- bare bixbyite In2O3(111), F atom (in F5W; bonded to W; F-W 1.83 Å; one of 2 alike) of reacted WF6 (split into F5W (on In and O) and F (on In)), coverage 0.56 per nm²: r²SCAN on r²SCAN+rVV10 geometries (remark: other products may be lower; less sure, as electrons probably drifted into a level that the hole pulls down) Bader charge of F with the core hole (hole charge included) 0.07 e, ΔN_Bader of the adsorbate (core-hole state minus ground state, overestimates charge transfer) 0.31